First-principles data

trigonal Mo₂TiCN₂ (P-3m1) by DFT (PBEsol) => formation energy from the elements -0.7 eV atom⁻¹
KNaH2S2 (Pm) by DFT (PBE) => formation energy from the elements -0.7 eV atom⁻¹